Compound & System & Functional & Remark & Result \\
\hline
bare Ru(0001) & band of the umbrella of CH3 bonded to C (one mode per cell) at the reacting site before the step Et* → CH2=CH2* + H* (earlier: Et is adsorbed alone), 1.0 nm² cell & PBEsol & such values missed their lab check in r2SCAN+rVV10 & harmonic wavenumber 1316 cm-1 \\
monoclinic HfO2(-111), initially bare, with O replaced by 2 F at 3.1 per nm² & recoil ejection of HfF from the surface, kick along the outward surface normal applied to HfF as a unit, bridging ligands included, 4 Hf-O, 2 Hf-F and 1 F-Hf surface bonds, Hf 1.78 Å beneath the topmost atom, 1.31 nm² supercell, T = 0 K & r2SCAN+rVV10 on r2SCAN geometries & not checked against measurements & frozen-atom removal energy (to take neutral HfF far away with every atom frozen) 22.34 eV \\
zincblende Si0.5Ge0.5 & O interstitial complexed with Ga substituting for Si, an ordered alloy, charge -1, atom: Ga with 4 Ge at 2.39 to 2.42 Å, part of the defect & PBEsol ΔSCF on r2SCAN geometries & such values missed their lab check, which had only other elements; one k-point can split like atoms by about 0.3 eV & core-level Ga 2p binding-energy shift (relative to Ga on Si's site at charge -1) 0.03 eV \\
bare Co(0001) & C atom (in C5MoO5; bonded to O and Mo; one of 3 alike) of the adsorbed product of the step Mo(CO)6 → Mo(CO)5* + CO*, coverage 1.19 per nm² & PBEsol ΔSCF on r2SCAN+rVV10 geometries & not checked against measurements; the product may have lower forms & core-level C 1s binding-energy shift (relative to C bonded to O and Mo in gaseous hexacarbonylmolybdenum, after adding the adsorbate-free surface's work function) -2.47 eV \\